Simulation summary

| formula | symmetry | method | remark | result |
|---|---|---|---|---|
| C13H16N4O4S | P-1, no. 2 | r2SCAN+rVV10 | - | hull distance 258 meV/atom; atomization energy per atom 4.72 eV per atom; density 1.51 g cm⁻³ |
| Pd6MnSb | P4/mmm, no. 123 | DFT-r2SCAN | - | magnitude of e²qQ/h at the Sb site 2.43 MHz; highest nuclear quadrupole resonance frequency of antimony 0.716 MHz |
| ReCs2Br5Cl | I4mm, no. 107 | r2SCAN+rVV10 | - | principal component of the electric field gradient at the cesium site 0.96 ×10²¹ V/m²; EFG asymmetry parameter η at the Cs site 0.03; magnitude of e²qQ/h at the Cs site 0.080 MHz; highest nuclear quadrupole resonance frequency of cesium 0.017 MHz; principal component of the electric field gradient at the rhenium site -3.67 ×10²¹ V/m²; EFG asymmetry parameter η at the Re site 0.00 |
| MgEr2 | I4/mmm, no. 139 | DFT-r2SCAN | 4f moments left out | relative change in magnetic moment per unit volumetric strain, (dM/M)/(dV/V) 0.25; bulk modulus 43.9 GPa |
| AuY5Te4 | I4/m, no. 87 | r2SCAN+rVV10 | - | incompressibility 62 GPa |
| Nb4GaAlC2 | P-6m2 | DFT-r2SCAN | - | incompressibility 187 GPa |
| AlKH4P4O14 | P-1, no. 2 | r2SCAN+rVV10 | - | magnitude of e²qQ/h at the Al site 2.05 MHz; highest nuclear quadrupole resonance frequency of aluminum 0.599 MHz |
| K8O3Br2 | C2/m | r2SCAN+rVV10 | - | minimum potassium–oxygen bond distance d_min 2.56 angstrom; minimum potassium–bromine bond distance d_min 3.26 angstrom |
| In2Au4Ca3 | C2/m, no. 12 | DFT-r2SCAN | - | mean Ca Bader volume 14.3 Å3; mean Au Bader volume 30.6 Å3; mean In Bader volume 24.4 Å3 |
| FrIF4 | I4/mcm, no. 140 | DFT-r2SCAN | - | mean atoms-in-molecules (AIM) charge on Fr 0.97 e; mean atoms-in-molecules (AIM) charge on I 1.90 e; mean atoms-in-molecules (AIM) charge on F -0.72 e |
| SnAg2F8 | C2/m, no. 12 | DFT-r2SCAN | - | pressure coefficient of the band gap dE_g/dP -28.2 meV/GPa; computed volume deformation potential of the band gap a_V 1.14 eV; computed dE_g^dir/d ln V 1.16 eV; relative change in magnetic moment per unit volumetric strain, (dM/M)/(dV/V) 0.13; bulk modulus 40.4 GPa |
| Ru5Mg2P3 | Cmc2_1, no. 36 | DFT-r2SCAN | - | bare plasma frequency ω_pl 2.08 eV; Fermi velocity v_F (rms) 2.48 ×10⁵ m/s; resistivity–mean free path product (ρλ) 31.3 ×10⁻¹⁶ Ω m²; ω_p,min 0.82 eV; highest plasma frequency ω_p in any direction 2.63 eV; best-axis ρλ 19.7 ×10⁻¹⁶ Ω m² |
| Na3Tl3VCl8 | R-3m | r2SCAN+U+rVV10 | - | magnetisation μ_0M 0.086 T |
| KMnF6 | P-1 | r2SCAN+U | - | minimum manganese–fluorine bond distance d_min 1.76 angstrom; minimum potassium–fluorine bond distance d_min 2.78 angstrom |
| Ti2PdSb | P4/mmm | DFT-r2SCAN | - | formation energy -0.55 eV per atom |
| Ca2Au3Si | Cm | DFT-r2SCAN | - | DOS at the Fermi level 0.38 per eV per atom |
| C17H14O | P-1, no. 2 | r2SCAN+rVV10 | - | mean C Bader volume 10.6 Å3; mean H Bader volume 6.5 Å3; mean O Bader volume 17.8 Å3 |
| NiBeGe2O6 | C2/c, no. 15 | r2SCAN+U shifted to the HSE06 gap | - | long-wavelength refractive index 1.79; high-frequency dielectric constant ε_∞ 3.20; refractive index at a wavelength of 589 nm 1.81; optical anisotropy Δn in the long-wavelength limit 0.029; birefringence (λ = 589 nm) 0.030; Abbe number V_d 47 |
| Cu2CdSiSe2S2 | C2 | DFT-r2SCAN | - | hole effective mass at 17° from the normal to the ab plane 0.71 mₑ; m_h* along b 0.94 mₑ; hole effective mass m_h* at 17° from [100] 1.8 mₑ |
| La3RhGe2 | Pnma | DFT-r2SCAN | - | average volume per atom 26.7 Å³ per atom |
| Mg2Au5Ge | Cmmm | DFT-r2SCAN | - | mean Mg Bader volume 5.7 Å3; mean Au Bader volume 22.2 Å3; mean Ge Bader volume 17.4 Å3 |
| MnGaF5·2H2O | Imma, no. 74 | r2SCAN+U shifted to the HSE06 gap | - | refractive index at 589 nm for light polarized along a 1.47; refractive index n along [010] at λ = 589 nm 1.44; index of refraction for c-polarized light (589 nm) 1.45 |
| Sn2Sc6Sb | P-62m, no. 189 | DFT-r2SCAN | - | mean atoms-in-molecules (AIM) charge on Sc 1.26 e; mean atoms-in-molecules (AIM) charge on Sn -2.48 e; mean atoms-in-molecules (AIM) charge on Sb -2.60 e |
| alpha-LaS2 | P21/c | r2SCAN with spin–orbit coupling | - | spin splitting ΔE_VB 0.00 meV; linear-in-k valence-band spin-splitting parameter 0.00 eV Å; SOC-induced conduction-band spin splitting 0.00 meV; spin-splitting strength α in the conduction band 0.00 eV Å |
| Zn2Rh7Ba3 | R-3m, no. 166 | DFT-r2SCAN | - | modulus of elasticity in shear 36.2 GPa; tensile modulus 98.0 GPa; Poisson's ratio (μ) 0.35; density 9.18 g cm⁻³; bulk modulus 111 GPa; A_U 0.35 |
| Ga2Rh3Fe | P-3m1, no. 164 | DFT-r2SCAN | - | bare plasma frequency ω_pl 3.96 eV; Fermi velocity v_F (rms) 3.78 ×10⁵ m/s; resistivity–mean free path product (ρλ) 16.9 ×10⁻¹⁶ Ω m²; ω_p,min 3.70 eV; highest plasma frequency ω_p in any direction 4.08 eV; best-axis ρλ 13.5 ×10⁻¹⁶ Ω m² |
| U3Fe2Si7 | Cmmm | DFT-r2SCAN | - | principal component of the electric field gradient at the iron site -2.35 ×10²¹ V/m²; EFG asymmetry parameter η at the Fe site 0.28 |
| ZnMg6CaO8 | P4/mmm, no. 123 | DFT-r2SCAN | - | formation energy -2.75 eV per atom |
| PtSrP2 | P2/m, no. 10 | DFT-r2SCAN | - | bulk resistivity times mean free path along the axis where the product is largest 156 ×10⁻¹⁶ Ω m² |
| NaBaZrF7 | Pnma | DFT-r2SCAN | - | incompressibility 53 GPa |
| monoclinic MoY2O6 | - | DFT-r2SCAN | - | bulk-to-shear modulus ratio 2.20; longitudinal speed of sound 6.15 km/s; transverse sound velocity 3.27 km/s; average sound velocity 3.65 km/s; characteristic Debye temperature Θ 466 K; κ_min 1.3 W/(m·K) |
| Cu3DyS3 | R-3, no. 148 | DFT-r2SCAN | - | splitting of the top two valence bands 0.00 eV |